Computed values

1. AuBa2Li7 (#160): r²SCAN+rVV10 density 3.03 g/cc, E_coh per atom 2.08 eV/atom
2. KBa4Zn2Al3Bi (P-6m2): GGA-PBEsol density 5.00 g/cc, electronic density of states at the Fermi level N(E_F) 0.26 per eV per atom
3. LaRa2I2Br5 (#11): r²SCAN+rVV10 density 5.68 g/cc, energy relative to competing phases 50 meV atom⁻¹, E_coh per atom 4.06 eV/atom
4. GaMg2Li (#139): r2SCAN meta-GGA density 2.82 g/cc, E_coh per atom 2.14 eV/atom, electronic density of states at the Fermi level N(E_F) 0.24 per eV per atom
5. Na2Be3Al2F14 (P21/m): r²SCAN+rVV10 density 2.32 g/cc, energy relative to competing phases 23 meV atom⁻¹, E_coh per atom 5.18 eV/atom
6. CaIn2S4 (I-4): r2SCAN meta-GGA density 3.53 g/cc [measured: CaIn2S4 (spinel, Fd-3m): density = 4.1 g/cm³]
7. CaErMg2 (Fm-3m): r2SCAN meta-GGA density 3.72 g/cc, electronic density of states at the Fermi level N(E_F) 0.82 per eV per atom
8. RaSrSi (Pnma): LAK density 4.92 g/cc
9. Tl2PbP4O12 (I-4): r2SCAN meta-GGA density 5.21 g/cc, energy relative to competing phases -7 meV atom⁻¹, E_coh per atom 4.96 eV/atom
10. GaTl3Ba2 (#156): r2SCAN meta-GGA density 8.07 g/cc, energy relative to competing phases 43 meV atom⁻¹, E_coh per atom 2.68 eV/atom, electronic density of states at the Fermi level N(E_F) 0.09 per eV per atom
11. BiAuBa (#194): r²SCAN+rVV10 density 9.33 g/cc, energy relative to competing phases -93 meV atom⁻¹, E_coh per atom 3.78 eV/atom, electronic density of states at the Fermi level N(E_F) 0.04 per eV per atom
12. InFeNa2O4 (#25): r2SCAN meta-GGA density 4.05 g/cc, energy relative to competing phases 156 meV atom⁻¹, E_coh per atom 4.26 eV/atom
13. Cu5Lu6Ca3Si5 (#187): r2SCAN meta-GGA density 6.25 g/cc, energy relative to competing phases 56 meV atom⁻¹, E_coh per atom 4.46 eV/atom, electronic density of states at the Fermi level N(E_F) 0.37 per eV per atom
14. CsSnO(BO3) (P-62m): r2SCAN meta-GGA density 5.42 g/cc, energy relative to competing phases 126 meV atom⁻¹, E_coh per atom 5.13 eV/atom
15. Rb2O (#62): r²SCAN+rVV10 density 4.51 g/cc, energy relative to competing phases 7 meV atom⁻¹, E_coh per atom 2.62 eV/atom [measured: Rb2O (Fm-3m): cohesive energy = 2.57 eV per atom; Rb2O (cubic, Fm-3m): density = 4 g/cm³ (298 K)]
16. Zn9Mo (#160): r2SCAN meta-GGA density 7.96 g/cc, E_coh per atom 1.84 eV/atom, electronic density of states at the Fermi level N(E_F) 0.334 per eV per atom